DFT results

When gas-phase ligand exchange between WCl6 and AlH(CH3)2 to form WHCl5 and Al(CH3)2Cl is calculated with ωB97M-V//ωB97X-D3(BJ) (remark: not checked against measurements), the activation enthalpy at 298 K relative to the separated reactants on the singlet surface is 11.9 kJ mol⁻¹.
When the surface step SiHOC(CH3)(CHC(CH3)(O))* → SiOC(CH3)(CHC(CH3)(O))* + H* on the Rh(211) surface is calculated with harmonic transition-state theory on optB88-vdW//rev-vdW-DF2 (remark: the same calculation in rev-vdW-DF2 missed its lab check on barriers), the log10 of the site-normalized backward rate constant in s⁻¹ at unit coverages, 300 °C is 4.8.
We ran r²SCAN+rVV10 on wurtzite GaN with 16.7% Y on the cation sublattice (film orientation (0001), +1% biaxial strain, single quasi-random Ga40Y8N48 supercell, lowest unconstrained path located for switching 48 formula units) (remark: not checked against measurements) and found that its polarisation switching barrier is 86.3 meV per formula unit.
We ran rev-vdW-DF2 on SiCl2CH3* → CH3* + SiCl2* on the Si-terminated TiSi(210) surface (b < c < a) and found that its C-Si bond length in the transition state (breaking bond) is 3.02 Å, its imaginary frequency of the transition state (magnitude, rigid slab) is 90 cm^-1, its total net Bader charge of the adsorbed species in the TS geometry is -0.83 e and its zero-point energy contribution to the forward activation barrier is -0.07 eV.
When H on P's site in zinc-blende InP (space group F-43m) (neutral, H relaxed off the site, like an interstitial beside a vacancy, 1e20 defects/cm³) is calculated with PBEsol (partly with r²SCAN force constants) + T-matrix and Boltzmann transport (remark: the same calculation in r2SCAN missed its lab check), the lattice thermal conductivity suppression (1 − κL/κL,0) at room temperature is 70 % and the increase in thermal resistivity at room temperature is 46 m K/kW.
When a surface Al atom (bonded to 3 N, and to P of the adsorbate; level with the adsorbate-free surface's top heavy atom) beside intact adsorbed PH3 on clean (10-10) surface of AlN (surface concentration Γ = 1.08 nm⁻²) is calculated with r²SCAN+rVV10, the minimum bond distance r_min(Al–N) is 1.79 Å, the d_max(Al–N) is 1.88 Å and the Al(surface)-P(adsorbate) bond distance is 2.51 Å.
When Sb on Al's site in α-AlF3 (space group R-3c) (with the pure elements as reservoirs) is calculated with HSE06 (remark: not checked against measurements), the defect formation enthalpy with the Fermi energy at midgap is 7.82 eV, the q minimizing the formation energy E_f(q) at EF = Eg/2 above the VBM is 0.00 e, the E_form at the VBM (q = +2) is -0.24 eV, the E_form at the VBM (q = +1) is 3.74 eV, the E_form at the VBM (q = 0) is 7.82 eV and the E_form at the VBM (q = -2) is 25.99 eV.
We ran ωB97M-V//ωB97X-D3(BJ) on the gas-phase reaction SiHBrI⁻ → SiHBr⁻ + I (remark: not checked against measurements) and found that its energy change on dissociation at 0 K is 3.28 eV.
When the gas-phase reaction Hf(CH3O)3Cp + cyclo[CH2SiH2CH2SiH2] → Hf(CH2SiH2CH2SiH2(cyclo[CHCHCHCHCH]))(CH3O)3 (second reactant: a molecular model of a carbosilane ring of two Si; surface modeled: a low-k organosilicate) is calculated with ωB97X-D3(BJ), the length of the first reactant's hafnium–carbon bond undergoing reaction is 2.51 Å, the Hf–C Mayer bond order in the first reactant (reacting bond) is 1.56, the Hirshfeld charge of Hf in the first reactant is 0.73 e, the Si–C bond length (reacting bond, second reactant) is 1.89 Å, the Mayer bond order of the second reactant's reacting silicon–carbon bond is 1.03 and the Si Hirshfeld charge (reaction site, second reactant) is 0.34 e.
We ran r²SCAN on Be on Zn's site at the I1 stacking fault on (0001) in ZnO (space group P63mc) (charge 0) (remark: not checked against measurements) and found that its segregation energy at the site closest to the fault plane (negative = bound) is 0.019 eV, its segregation energy at the lowest-energy site near the fault (negative = bound) is 0.000 eV and its Δγ per 1% of sites (dilute random solution estimate) is -0.6 mJ/m².
We ran B3LYP-D4/C-PCM with no outer waters on the aqueous species MoO3F(H2O)⁻ (distorted trigonal bipyramidal, singlet) and found that its largest harmonic wavenumber is 3840 cm^-1.
When C on the N site at the 180° domain boundary on the (10-10) plane in wurtzite AlN (zigzag inversion domain wall IDB*, defect charge -1, one defect in every 93 Å² of wall plane) is calculated with r²SCAN+rVV10, the min. C bond length (most stable DW site) is 1.87 Å, the C Bader charge at the energetically favored wall site is -3.10 e, the distance from C to its nearest bonded neighbor in the preferred domain is 1.88 Å and the AIM charge of C (Bader partitioning) in the domain of lowest energy is -3.09 e.